α-cristobalite SiO2(101) with a single-silanol surface concentration of 4.9 × 10¹⁴ cm⁻², reaction O-H* + GeCl4 + MeNH2 → O-GeCl3* + MeNH2·HCl (first ligand exchange), A_cell = 1.63 nm² by transition-state theory on rev-vdW-DF2//r²SCAN+rVV10 (remark: r2SCAN+rVV10 missed its lab check on barriers; the products lie above the transition state) → base-10 logarithm of the forward reaction rate constant (s⁻¹) from the adsorbed complex at 100 °C 7.2, base-10 logarithm of the forward reaction rate constant (s⁻¹) from the adsorbed complex at 200 °C 8.1, base-10 logarithm of the forward reaction rate constant (s⁻¹) from the adsorbed complex at 300 °C 8.7, base-10 logarithm of the forward reaction rate constant (s⁻¹) from the adsorbed complex at 400 °C 9.0
β-Si3N4(0001) functionalized with 6.0 NH2 and 6.0 NH per square nanometer, reaction N-GaEt2* + NH3 + NH3 → N-GaEt(NH2)* + C2H6 + NH3 (co-reactant's ligand exchange; following N-H* + GaEt3 → N-GaEt2* + C2H6; the grafted Ga is bonded to one N and one NH2 of the surface), A_cell = 1.50 nm² by transition-state theory on HSE06-D3(BJ)//r²SCAN+rVV10 with a ωB97M-V cluster correction (remark: r2SCAN+rVV10 missed its lab check on barriers) → base-10 logarithm of the forward reaction rate constant (s⁻¹) from the adsorbed complex at 100 °C -14.7, base-10 logarithm of the forward reaction rate constant (s⁻¹) from the adsorbed complex at 200 °C -9.4, base-10 logarithm of the forward reaction rate constant (s⁻¹) from the adsorbed complex at 300 °C -5.9, base-10 logarithm of the forward reaction rate constant (s⁻¹) from the adsorbed complex at 400 °C -3.5
hydroxylated α-phase Al2O3(0001) at 15.3 bridging OH per nm², reaction O-GaMe2* + H2O → O-GaMe(OH)* + CH4 (co-reactant's ligand exchange; following O-H* + GaMe3 → O-GaMe2* + CH4; the grafted Ga is bonded to one O and one OH of the surface), A_cell = 1.37 nm² by transition-state theory on r²SCAN+rVV10 (remark: this method missed its lab check on barriers) → base-10 logarithm of the forward reaction rate constant (s⁻¹) from the adsorbed complex at 300 °C 4.1, base-10 logarithm of the forward reaction rate constant (s⁻¹) from the adsorbed complex at 400 °C 5.5